{"formula": "one CO molecule on a freestanding h-BN monolayer with one hydrogen-passivated nanopore (a six-atom hexagon removed, 6 rim atoms, one H per rim atom)", "xc": "HSE06-D3(BJ) on r2SCAN+rVV10 geometries", "remark": "r2SCAN+rVV10 missed its lab check on the few such cases measured; partly strain, at r2SCAN+rVV10's lattice constant", "E_TS − E_sheet − E_gas for permeation [eV]": 1.45, "barrier to pass through the sheet from its deepest physisorption well [eV]": 1.56}
{"formula": "CH₄/graphene (one molecule, free-standing sheet, one C6 ring missing, 6 rim C replaced by N)", "xc": "RPBE-D3(0) on r2SCAN+rVV10 geometries", "remark": "r2SCAN+rVV10 missed its lab check on the few such cases measured; one such state, which may not be the lowest", "energy relative to the free gas (dissociated and chemisorbed) [eV]": -0.42}